First-principles data

When Ba2Mg3Zn6 (space group #65) is calculated with DFT (r2SCAN), the avg. Bader vol. (Ba) is 29.9 Å^3, the avg. Bader vol. (Mg) is 12.1 Å^3 and the avg. Bader vol. (Zn) is 30.2 Å^3.